Simulation summary

ωB97M-V//ωB97X-D3(BJ) gives gaseous AsH2(NEt2) (name: (diethylamino)arsine) (remark: the ion is at best metastable) an As 4p component of the MO hosting the attached electron after geometry relaxation of the anion of 78 %, a N 2p component of the MO hosting the attached electron after geometry relaxation of the anion of 12 %, a portion of the geometry-optimised anion's extra-electron orbital falling outside the shells occupied in the free atoms of 5 % and an excess-electron orbital RMS radius (optimised anion) of 2.1 Å. ωB97M-V//ωB97X-D3(BJ) gives gaseous AsCl2(OEt) (name: dichloro(ethoxy)arsine) an As 4p component of the MO hosting the attached electron after geometry relaxation of the anion of 72 %, a Cl 3p component of the MO hosting the attached electron after geometry relaxation of the anion of 20 % and an excess-electron orbital RMS radius (optimised anion) of 1.9 Å.